DFT results

- an O vacancy with added H near the interface of amorphous ZrO2 on amorphous Al2O3, 5.2 Å into the amorphous Al2O3 from interface 1: r2SCAN (remark: one site in one model; a metastable level in HSE06; includes a wider rearrangement of the stack; its depth differs with its charge; the same calculation in HSE06 missed its lab check) transition level above valence band of amorphous ZrO2 (0/-1) 3.38 eV